Simulation summary

Within r2SCAN, an O atom (bonded to 2 In and 2 Zn; 3.05 Å from the defect) at an O vacancy (charge 0; the missing O was bonded to 2 In, 1 Ga and 1 Zn; nearest metals Ga at 1.7 Å, In at 2.1 Å, In at 2.4 Å, Zn at 2.7 Å and Zn at 2.9 Å) in amorphous In-Ga-Zn-O (In:Ga:Zn = 2:1:3) (remark: such values missed their lab check; a learned potential made the glass; it may ionize in a larger cell; the sign means little, as η is near 1) is found to have a ¹⁷O quadrupole coupling constant (C_Q) of -3.21 MHz and an asymmetry ηQ of the quadrupole coupling tensor of 0.91.